First-principles data

1. MnNiYZn (R3m): SevenNet-l3i5 (machine-learned potential) (remark: doubtful: it relaxed to a cell whose proportions differ from the given one's by over 8%) wavenumber of the lowest-lying optical phonon at the Brillouin zone centre (negative if imaginary) 107.7 1/cm
2. BrTeY (Pmmn), +2% biaxial strain in the (001) plane: DFT (LDA) wavenumber of the lowest-lying optical phonon at the Brillouin zone centre (negative if imaginary) 44.81 1/cm
3. ordered Rb1.5K0.5O (P-4m2): PET-OMat-S (machine-learned potential) wavenumber of the lowest-lying optical phonon at the Brillouin zone centre (negative if imaginary) 30.49 1/cm
4. Cu3As (Pm-3m): SevenNet-l3i5 (machine-learned potential) wavenumber of the lowest-lying optical phonon at the Brillouin zone centre (negative if imaginary) -131.9 1/cm
5. Mg2HgCd2S5 (I-4m2), at 1.5 GPa: DFT-r2SCAN wavenumber of the lowest-lying optical phonon at the Brillouin zone centre (negative if imaginary) 22.67 1/cm, average ε_∞ 5.200, long-wavelength index of refraction (isotropic average) 2.280
6. BeCd2Te6Zn3 (P3m1): DFT-HSE06 wavenumber of the lowest-lying optical phonon at the Brillouin zone centre (negative if imaginary) 23.24 1/cm
7. Al3CuRh (I4mm): DFT-PBEsol wavenumber of the lowest-lying optical phonon at the Brillouin zone centre (negative if imaginary) 102.2 1/cm
8. CsKSSb2Se3 (P1): DFT-PBEsol wavenumber of the lowest-lying optical phonon at the Brillouin zone centre (negative if imaginary) 22.89 1/cm, average ε_∞ 5.841, long-wavelength index of refraction (isotropic average) 2.417